Computed values

Calculations on 9R Li (R-3m) (+2% uniaxial strain along [0001], other dimensions held) with BLYP yield a mean density of states in a window of roughly ±0.2 eV centred on E_F of 0.490 states/eV per atom, an avg. Fermi velocity v_F of 7.741 10⁵ m/s, an elastic strain energy of 0.692 meV/atom and a tension-positive uniaxial stress of 0.616 GPa.